hydroxylated m-ZrO2(-111) termination (per nm²: 2.3 terminal OH, 2.3 μ-OH, 2.3 H2O), surface Zr atom (bonded to 6 O, and to N of the adsorbate; 1.9 Å below the adsorbate-free surface's top heavy atom) beside the adsorbed product of the step O-H* + Hf(NEtMe)4 → O-Hf(NEtMe)3* + HNEtMe, adsorption density 0.75 nm⁻²; r2SCAN on r2SCAN+rVV10 geometries (remark: the product may have lower forms); Q_Bader of Zr (ground state) 2.65 e; Q_Bader of Zr (final state, incl. core-hole charge) 2.65 e